Calculated properties

PBEsol run on Mg2Fe3Sn [R-3m], Cd substituting for Mg, 1 in 8 finished: density of states within about 0.4 eV of the Fermi level = 0.870 states/eV per atom, spin polarisation near the Fermi level = -48.41 %, net spin moment of the cell = 24.64 μB, largest spin moment on one atom = 2.161 μB
r2SCAN run on Sn7Ge2Si5 [R3m], aluminum incorporated on the germanium sublattice (next to 1 Si and 3 Sn), 1 in 6 finished: density of states within about 0.4 eV of the Fermi level = 0.102 states/eV per atom